Calculations on C on N's site next to a vacancy of N in β-Si3N4 (space group P63/m) (charge +1, spin 1/2, on the N site with 3 Si at a mean 1.74 Å and the N site with 3 Si at a mean 1.74 Å, about C1 symmetry, nucleus: N with 3 Si at 1.73 to 1.74 Å, 2.89 Å from the atom with the most spin) with HSE (remark: this charge is never the stable one) yield a nitrogen-14 hyperfine interaction tensor eigenvalue closest to zero of 3.18 MHz, a nitrogen-14 hyperfine interaction tensor eigenvalue with the middle absolute value of 3.21 MHz, a ¹⁴N hyperfine A-tensor eigenvalue with the largest absolute value of 6.62 MHz and a core spin-polarisation contribution to the ¹⁴N Fermi contact term of -0.94 MHz.